Calculated properties

mBJ gives Cr3FeO6 (R3) (-3% biaxial strain in the (0001) plane) a calculated Eg of 1.93 eV.
HSE06+D3(BJ) predicts that MgZnSSe (P3m1) has a calculated Eg^dir of 2.949 eV.
PBEsol gives CoPtPdNi (Pm) (biaxial ε∥ = -1%, (001) plane) a length of lattice vector a of 5.268 angstrom, a unit-cell edge length b of 2.633 angstrom, a c-axis lattice parameter of 7.758 angstrom, a density ρ of 13.74 g cm⁻³, an average nearest-neighbor distance ⟨dNN⟩ of 2.585 angstrom and a smallest first-neighbour distance of nickel of 2.567 angstrom.
WC gives AlTaO4 (aluminum orthotantalate) (Cmmm) a calculated Eg of 1.77 eV.
r2SCAN predicts that Ir2Ni (P-3m1) has a volume per atom of 13.2 Å³ per atom.
GFN1-xTB (tight binding) gives ordered W0.5Mo0.5S2 (P-6m2) (-2.4% uniaxial deformation along [11-20]) a volume per atom of 17.0 Å³ per atom.
AM05 gives Mo3CrN4 (C2/m) (+1.5% uniaxial deformation along [0001]) a magnetic moment of 0.00 μ_B/atom.
LDA gives Cu2InGaO4 (C2/m) (+2% uniaxial deformation along [001]) an effective mass of electrons of 0.46 mₑ.